Au deposited on CdS(0001)
functional: r2SCAN with HSE06 band edges
remark: this method failed a lab check: a barrier's change between two contacts on one III–V crystal; this method failed a lab check: a barrier's change between two nitrides or other such compounds on Si or Ge
Φ<sub>Bn</sub>: 0.853 eV
Φ<sub>Bp</sub>: 1.31 eV
experimental value: Au on CdS: Schottky barrier for electrons = 0.78 eV (n-type, vacuum-cleaved surface, photoelectric)

film of amorphous Nb<sub>0.5</sub>Si<sub>0.5</sub>O<sub>1.37</sub>N<sub>0.59</sub> on GaN
functional: r2SCAN with hybrid band edges
remark: a learned potential made the glass; this method failed a lab check: barrier for electrons
conduction band offset (barrier for electrons): 0.707 eV

Ag<sub>3</sub>PS<sub>4</sub>(010) with a CuAl(001) overlayer
functional: r2SCAN+rVV10 with HSE06 band edges
remark: this method failed a lab check: a barrier's change between two metals on one substrate
Φ<sub>Bn</sub>: 1.52 eV
Φ<sub>Bp</sub>: 0.772 eV

P-3m1 PtTe2(0001) on P63/mmc MoS2(0001)
functional: r2SCAN+rVV10 with HSE06 band edges
remark: this method failed a lab check: a barrier's change between two metals on one substrate
Φ<sub>Bn</sub>: 0.442 eV
Φ<sub>Bp</sub>: 1.00 eV

Tl(0001) on Si-ended La2SiO5(010) (X1 oxyorthosilicate structure)
functional: r2SCAN+rVV10 with HSE06 band edges
Φ<sub>Bn</sub>: 1.96 eV

YNiSb(110) with a Pd<sub>2</sub>Si(10-10) overlayer
functional: r2SCAN+rVV10 with HSE06 band edges
remark: this method failed a lab check: a barrier's change between two metals on one substrate
Φ<sub>Bn</sub>: 0.224 eV
Φ<sub>Bp</sub>: 0.176 eV

cubic La<sub>2</sub>O<sub>3</sub>(110) with a NiB(111) overlayer
functional: r2SCAN+rVV10 with HSE06 band edges
remark: this method failed a lab check: a barrier's change between two metals on one substrate
Φ<sub>Bn</sub>: 1.66 eV
Φ<sub>Bp</sub>: 3.25 eV

Ta(111) contact to ML antimonene
functional: r2SCAN+rVV10 with HSE06 band edges
remark: the sheet didn't stay whole; this method failed a lab check: a barrier's change between two contacts, against spectra
Φ<sub>Bn</sub>: 1.13 eV
Φ<sub>Bp</sub>: 0.336 eV